First-principles data

DFT (LDA) predicts that cubic TiRuNiAl (#216) has a mean Fermi velocity of 3.342 10⁵ m/s.

DFT-PBEsol gives MgYPdRh (F-43m) a mean Fermi velocity of 4.584 10⁵ m/s.

DFT-PBEsol predicts that tetragonal Y₂NiMg (#123) (remark: doubtful) has a mean Fermi velocity of 3.770 10⁵ m/s.

DFT-PBEsol predicts that cubic MgNiPtZn (#216) (with the lattice vectors of MgIrPtZn) (remark: doubtful) has a mean Fermi velocity of 5.321 10⁵ m/s.

MS-B86bl gives tetragonal MoNiGe₂ (#99) (with the lattice vectors of MoNiCu₂) a mean Fermi velocity of 4.192 10⁵ m/s.

DFT (LDA) predicts that Al2SbAs (P4/mmm) (-1.2% uniaxial strain along [110]) (remark: doubtful) has a mean Fermi velocity of 6.237 10⁵ m/s.

DFT-PBEsol predicts that tetragonal Sr₂CaAl (#99) (remark: doubtful) has a mean Fermi velocity of 2.948 10⁵ m/s.

rSCAN predicts that orthorhombic RuRh₃ (#47) (remark: doubtful) has a mean Fermi velocity of 4.554 10⁵ m/s.

optB88-vdW gives tetragonal Cd₂PtAg (#123) (remark: doubtful) a mean Fermi velocity of 8.616 10⁵ m/s.

DFT-r2SCAN gives TiHf2Ga (P4/mmm) (remark: doubtful) a mean Fermi velocity of 2.636 10⁵ m/s.

DFT-PBEsol predicts that trigonal PdPtSb₂ (#164) (remark: doubtful) has a mean Fermi velocity of 7.288 10⁵ m/s.

SCAN+rVV10 gives GeTe2 (P-3m1) (remark: doubtful) a mean Fermi velocity of 11.05 10⁵ m/s.

DFT-PBEsol predicts that ScInAuAl (Pmmm) (on the lattice of ScInGaAl) (remark: doubtful) has a mean Fermi velocity of 6.679 10⁵ m/s.

DFT-PBEsol gives tetragonal ScZrInGa (#99) (remark: doubtful) a mean Fermi velocity of 2.535 10⁵ m/s.

DFT-r2SCAN gives Hf2TaN (Cmmm) (remark: doubtful) a mean Fermi velocity of 4.495 10⁵ m/s.

DFT-PBEsol predicts that rhombohedral Ti₂CS (#160) has a mean Fermi velocity of 3.276 10⁵ m/s, a Drude plasma energy (mean over directions) of 1.547 eV, a Drude plasma energy (in the basal plane) of 1.680 eV, a Drude plasma energy (along c) of 1.239 eV, a resistivity times mean free path, ρλ (mean over directions) of 73.60 10⁻¹⁶ Ω m² and a resistivity times mean free path, ρλ (in the basal plane) of 61.21 10⁻¹⁶ Ω m².

r²SCAN+D3(BJ)-ATM predicts that YHfInAl (P4mm) (remark: doubtful) has a mean Fermi velocity of 3.516 10⁵ m/s.

LAK predicts that Pd3Ag (Pm-3m) (-2.25% biaxial strain in the (001) plane, other dimensions held) (remark: doubtful) has a mean Fermi velocity of 3.240 10⁵ m/s.

r²SCAN+D3(BJ) gives rhombohedral LaBr₂ (lanthanum dibromide) (#160) (biaxial ε∥ = +1.2%, (0001) plane) a mean Fermi velocity of 1.016 10⁵ m/s, an energy relative to the unstrained cell of 1.943 meV/atom and a mean in-plane stress, positive in tension of 0.670 GPa.

WC predicts that dhcp Pd (P63/mmc) has a mean Fermi velocity of 2.364 10⁵ m/s and an energy relative to the fcc structure of 12.94 meV/atom.

DFT-PBEsol gives hexagonal YIr (#194) a mean Fermi velocity of 3.588 10⁵ m/s, a shear modulus (Hill average) of 39.95 GPa, a Young's modulus (Hill average) of 107.7 GPa, an elastic constant C11 of 151.3 GPa, an elastic constant C12 of 73.90 GPa and an elastic constant C13 of 111.9 GPa.

HISS predicts that RuIrGa2 (Fm-3m) (remark: doubtful) has a mean Fermi velocity of 13.21 10⁵ m/s.

LDA (VWN) gives cubic Hf₂RuRh (#225) (remark: doubtful) a mean Fermi velocity of 4.171 10⁵ m/s.

HSE12s gives tetragonal ordered Ta₀.₅Nb₀.₅Ni (#123) (remark: doubtful) a mean Fermi velocity of 5.030 10⁵ m/s.

OFR2 predicts that orthorhombic ordered Ba₀.₅Sr₀.₂₅Ca₀.₂₅ (#65) (remark: doubtful) has a mean Fermi velocity of 2.222 10⁵ m/s.

vdW-DF-cx gives tetragonal ordered PtIn₀.₅Ga₀.₅ (#123) (remark: doubtful) a mean Fermi velocity of 7.136 10⁵ m/s.

DFT-PBEsol gives MgPt2In (P4/mmm) (remark: doubtful) a mean Fermi velocity of 9.448 10⁵ m/s.

WC+SOC gives L12 Pt₃Ag a mean Fermi velocity of 3.621 10⁵ m/s.

DFT (LDA) predicts that tetragonal SrPb₂Bi (#123) has a mean Fermi velocity of 6.267 10⁵ m/s.

DFT-r2SCAN predicts that triclinic AgIn (#2) (remark: doubtful) has a mean Fermi velocity of 10.11 10⁵ m/s.

BEEF-vdW predicts that orthorhombic In (indium) (#63) (remark: doubtful) has a mean Fermi velocity of 13.39 10⁵ m/s.

DFT-r2SCAN predicts that tetragonal Zr₂TiGa (#123) (with the lattice vectors of Zr₂TiSn) (remark: doubtful) has a mean Fermi velocity of 2.426 10⁵ m/s.